Simulation summary

At the rev-vdW-DF2 level, atomic O on (CH3)3CN-precovered Mo(110) (1.7 (CH3)3CN/nm²) (simulation cell of 1.75 nm² in the surface plane) (remark: this method missed its lab check on clean surfaces; the clean surface's cell may differ in width) shows an adsorption energy difference from the bare surface (positive if weaker) of -0.07 eV.

At the optB88-vdW//rev-vdW-DF2 level, H2 adsorbed on Ru(0001) precovered with 2.0 tmm per nm² (1.02 nm² cell, tmm: trimethylenemethane) (remark: the same calculation in rev-vdW-DF2 missed its lab check on clean surfaces; it may split as it lands) shows an adsorption energy difference from the bare surface (positive if weaker) of 0.09 eV.